Crystal, Functional, Remark, "Burial energy per atom of the first monolayer, below the substrate's top layer [eV]"
coherent epitaxial Cu film on Fe(100), rev-vdW-DF2, the same calculation in r2SCAN+rVV10 missed its lab check on wetting; the program warned about an electronic state, 0.83